Simulation summary

With DFT (PBE), we obtain for Cd substituting for Al in Cu2GaAlO4 in P-6m2 (16.7% Cd) a cell parameter a of 2.999 Å, a unit-cell edge length c of 22.99 Å, an average bond length at the dopant site (6 nearest neighbors) of 2.265 Å and a ΔV_atom/V_atom of 3.186 %.
Calculations on zinc incorporated on the gallium sublattice (Zn_Ga) (next to 1 As and 3 Sb) in Ga5P2AsSb2 in R3m (dopant: Zn, 20%) with DFT (PBEsol) yield a cell parameter a of 3.985 Å, a unit-cell edge length c of 51.02 Å, an average bond length at the dopant site (4 nearest neighbors) of 2.558 Å and a ΔV_atom/V_atom of -2.057 %.
With DFT (PBE), we obtain for copper incorporated on the silicon sublattice (Cu_Si) (next to 5 Si, 3 Ti and 2 V) in Ti2V2GeSi7 in C2 (dopant: Cu, 7.14%) a cell parameter a of 8.504 Å, a length of lattice vector b of 8.170 Å, a unit-cell edge length c of 4.755 Å, an average bond length at the dopant site (10 nearest neighbors) of 2.616 Å and a ΔV_atom/V_atom of 0.524 %.
Calculations on Si in I41/amd (under +1% of biaxial strain in the (001) plane) with DFT (PBE) yield a cell parameter a of 3.906 Å and a unit-cell edge length c of 5.440 Å.